First-principles data

In5AlN4P2 [P3m1], -2% uniaxial strain along [11-20]
functional: AM05
density of states within about 0.4 eV of the Fermi level: 0.095 states/eV per atom

layered perovskite Nb2O7Sr2 [Cmc2_1], uniaxially strained by -1.6% along [001]
functional: r²SCAN
hole mass (harmonic mean over directions): 2.574 m_e
energy relative to the unstrained cell: 1.874 meV/atom
uniaxial stress, positive in tension: -2.538 GPa

C4H4Cl2HgN2 [C2/c]
functional: r2SCAN+D3(BJ)
hole mass (harmonic mean over directions): 1.621 m_e
shear modulus (Hill average): 5.10 GPa
Young's modulus (Hill average): 13.92 GPa
Poisson's ratio (Hill average): 0.363
longitudinal speed of sound in a polycrystal: 2.621 km/s

CuMn7O8 [P4/mmm], cell parameters taken from Mg7CuO8
functional: HSE06
density of states within about 0.4 eV of the Fermi level: 0.128 states/eV per atom
spin polarisation near the Fermi level: 75.33 %
largest spin moment on one atom: 4.311 μB

AgLi3Lu4S8 [P-3m1]
functional: r2SCANh
theoretical smallest direct gap: 2.511 eV
median energy of the optical transitions: 7.103 eV

6H-CSi [P6_3mc], sheared by +3.6% between the [11-20] and [1-100] axes
functional: HSE06
mean distance to the nearest neighbour: 1.869 Å
shortest distance from Si to its first shell of neighbours: 1.868 Å
longest distance from Si to its first shell of neighbours: 1.895 Å

Cd2GeLa2 [Cmcm]
functional: GGA-PBEsol
volume: 27.3 Å³ per atom

Li2TiF6 [P42/mnm], +2.4% biaxial strain in the (100) plane
functional: HSE12
remark: doubtful: the cell may not be fully relaxed
theoretical band gap: 7.35 eV

AuCaGe2 [Cmcm]
functional: GGA-PBEsol
volume: 21.0 Å³ per atom

S3Sr [Aea2], (001) biaxial strain, ε = +2.4%
functional: HSE06
theoretical smallest direct gap: 2.196 eV
hole mass (harmonic mean over directions): 0.747 m_e
energy relative to the unstrained cell: 4.349 meV/atom
mean in-plane stress, positive in tension: 1.232 GPa

In2MgN4Sn [I-42m], cell parameters taken from MgIn2GeN4
functional: M06-SX
theoretical smallest direct gap: 2.046 eV

As2In4PSb [P-4m2]
functional: HSE06
remark: doubtful: it includes the strain energy of another functional's geometry
formation energy: -0.30 eV per atom